[r²SCAN] Ge dangling bond (backed by two Si and one Ge) with added H near the interface of SiO2 on relaxed Si0.5Ge0.5(001), 1.4 Å from interface 1 on the Si0.5Ge0.5 side (remark: one site in one model; shallow levels aren't counted; a lower structure may be missing): stable charge across the gap of Si0.5Ge0.5 = 0.00 e